- La₅Sn₃O in No. 140, (101)-oriented surface, top layer La, then SnO: r2SCAN meta-GGA workfunction 2.68 eV
- Pd3Te2 in R32, (11-20) surface, ending in 2 Te over 2 Pd: r2SCAN meta-GGA workfunction 5.06 eV
- beta-MoGe₂, (001)-oriented surface, top layer Ge, then Mo: r2SCAN meta-GGA workfunction 4.50 eV
- CaCu5-type LaCu₅ in No. 191, (101̄1)-oriented surface, top layer half a plane of Cu, then Cu and Cu: r2SCAN meta-GGA workfunction 4.19 eV